Simulation summary

| Compound | Symmetry | Case | Method | Distance from Ni to As (the 3 nearest As) [Å] | Stretching force constant between Ni and As (the 3 nearest As) [eV/Å²] | Distance from Ni to Ga (the 3 nearest Ga) [Å] | Stretching force constant between Ni and Ga (the 3 nearest Ga) [eV/Å²] |
|---|---|---|---|---|---|---|---|
| zinc blende GaAs | F-43m | Ni_i, neutral | HSE06 | 2.39 | 3.2 | 2.41 | 2.8 |